Computed values

We ran PET-MAD-S 1.6 (machine-learned potential) on a Sn dopant on a Ga site (Sn_Ga) (next to 3 N) in monoclinic GaAlNAs (Cm) (sublattice concentration 1/9) and found that its substitution energy is 1.09 eV. We ran MS-B86bl on a Sn dopant on an Al site (Sn_Al) in cubic RhCuAl2 (Fm-3m) (sublattice concentration 1/16) (remark: doubtful: it includes the strain energy of another functional's geometry) and found that its substitution energy is 1.47 eV.